Computed values

Within r²SCAN, a Sn_Si center (site 2 of 2) in As4BeMgSi2 (I-4) (substitution level 1/16) is found to have a substitutional energy of 0.02 eV.
Within r²SCAN, a neutral v_Rb center in Po2Rb2Zn (Ibam) (30-atom simulation cell) is found to have an average displacement of first-nearest-neighbor atoms away from the defect site of -0.007 Å and a maximum host-atom displacement of 0.169 Å.
Ag2CuAlSn (Fmm2) was studied in r2SCAN+D3(BJ), where its density of states within about 0.4 eV of the Fermi energy equals 0.342 states/eV per atom.
Within MACE-MPA-0 (machine-learned potential), Ir2InGa (P4/mmm) is found to have a G_VRH of 65.48 GPa, an isotropic Young's modulus in the Voigt–Reuss–Hill (VRH) scheme of 177.8 GPa, a single-crystal elastic constant C11 of 338.2 GPa, a single-crystal elastic constant C12 of 118.8 GPa, a single-crystal elastic constant C13 of 177.8 GPa and a single-crystal elastic constant C33 of 255.8 GPa.